DFT results

Formula	Space group	Functional	Refractive index n	n_max − n_min
CdPb₂TeO₆	R3̄	r²SCAN, of the electrons alone, at long wavelengths	2.290	0.003
AgPbMgF5	Pbcn	r²SCAN, of the electrons alone, at long wavelengths	1.757	0.048
CsBO₂	Cmc2₁	r²SCAN, of the electrons alone, at long wavelengths	1.595	0.072
AlNaCs₂P₂	Ibam	r²SCAN, of the electrons alone	2.377	0.257
WMg₃O₆	R3	r²SCAN, of the electrons alone, at long wavelengths	1.959	0.019
TiOF2	P4/mmm	r²SCAN, of the electrons alone, at long wavelengths	2.033	0.938
NaKB₂O₄	C2	HSE06, of the electrons alone, at long wavelengths	1.500	0.100
BaGe₂As₂	P4₂mc	r²SCAN, of the electrons alone, at long wavelengths	3.518	0.231